DFT results

hydroxylated monoclinic ZrO2(-111), with 4.5 bridging OH per nm², surface Zr atom (bonded to 6 O; 1.3 Å below the adsorbate-free surface's top heavy atom) beside reacted Cl2 (split into Cl (on Zr) and ClHO (with OH from the slab, on Zr)), coverage 0.75 per nm²
functional: r2SCAN on r2SCAN+rVV10 geometries
remark: other products may be lower
ground-state partial charge on Zr from Bader analysis: 2.66 e
Q_Bader of Zr (final state, incl. core-hole charge): 2.69 e